HSE06 run on Si, (C_i–Sb_Si) defect complex, charge 0, spin 1/2, about Cs symmetry, nucleus: Sb with 4 Si at 2.57 to 2.67 Å, part of the defect, 3.29 Å from the atom with the most spin (remark: the isotropic part lacks core polarization) finished: principal component of the ¹²¹Sb hyperfine A tensor with the lowest absolute value = 484 MHz, principal component of the ¹²¹Sb hyperfine A tensor with the middle absolute value = 555 MHz, largest-magnitude principal value of the ¹²¹Sb hyperfine tensor = 577 MHz
HSE06 run on α-Al2O3, Sb_Al center, charge -1, spin 1/2, about C3 symmetry, nucleus: Sb with 3 O at 2.08 Å, part of the defect and with the most spin (remark: the isotropic part lacks core polarization) finished: principal component of the ¹²¹Sb hyperfine A tensor with the lowest absolute value = 926 MHz, principal component of the ¹²¹Sb hyperfine A tensor with the middle absolute value = -1095 MHz, largest-magnitude principal value of the ¹²¹Sb hyperfine tensor = -1095 MHz